First-principles data

| Formula | Symmetry | Method | Remark | ΔHf [eV per atom] |
|---|---|---|---|---|
| VTiTaO6 | P42nm | SCAN | doubtful: it includes the strain energy of another functional's geometry | -3.11 |